Crystal	Symmetry	Method	Theoretical band gap [eV]
T′-La2CuO4	-	HSE06	2.23
BaHgO2	R-3m, #166	HSE06	3.98
Zn26SnTe27	F-43m	HSE06	0.99
SrCa2SnTe4	Cm, #8	HSE06	0.96
CaSiTeO6	P-6c2, #188	HSE06	5.35
Be2PCl	I-42d, #122	r2SCAN	2.77
CsPd5AlS2	P4/mmm, #123	r2SCAN	0.00
cubic double perovskite Ba2YBiO6	-	r2SCAN+rVV10	2.90
CuIn15Te8S16	Cm, #8	HSEsol	0.77
half-Heusler TiRhSn	-	r2SCAN	0.00
MgAl2O4	Imma, #74	HSE06	6.68
B17AsN18	P3m1, #156	HSE06+D3	4.60
Al38VN39	P31m, #157	HSE06	2.76
RaGe2O5	Cmce, #64	HSE06	3.78
Fe2Co	I4/mmm	r2SCAN	0.00
ordered Hf0.5Zr0.5N	R-3m, #166	r2SCAN	0.00
Ba2Bi2O7	R-3m, #166	HSE06	0.00
B7AsO12	P21/c	r2SCAN	6.07
LiMgAs	F-43m, #216	DD-r2SCANH with spin-orbit coupling	2.29
Cd3Al2Ge3O12	Ia-3d	HSE06	4.17
LiMg2AgAs2	I-42d	HSE06	1.36
Ca3Nb4O14	R-3m, #166	HSE06	2.00
GaAsS4	I-4, #82	HSE06	2.73
Ag3(SO4)4	P-1, #2	HSE06	1.66